Calculated properties

Bi2O2S (Pnnm), +1% uniaxial strain along [001], other dimensions held by HSE -> calculated bandgap 1.6 eV
Sr2P (Pnnm) by r²SCAN -> calculated bandgap 0.0 eV